Calculated properties

With DFT-r2SCAN, we obtain for Pt4CoRuCu8 [P2/m] (remark: doubtful: it includes the strain energy of another functional's geometry) a formation energy of -0.02 eV/atom.
With DFT-PBEsol, we obtain for monoclinic Fr₃CuAg₂Bi₂ intermetallic [C2/m] a hole mass (harmonic mean over directions) of 0.523 m_e, a shear modulus (Hill average) of 5.76 GPa, a Young's modulus (Hill average) of 15.49 GPa, a Poisson's ratio (Hill average) of 0.345 and a longitudinal speed of sound in a polycrystal of 1.794 km/s.
With DFT-r2SCAN, we obtain for monoclinic Pd₄AgAu₂ intermetallic [C2/c] a formation energy of -0.08 eV/atom.
Calculations on monoclinic Sn₂Cd₃SeTe₄ [Cm] with PET-MAD-S 1.6 (machine-learned potential) yield a lowest optical phonon at the zone centre (negative if imaginary) of 22.58 cm⁻¹.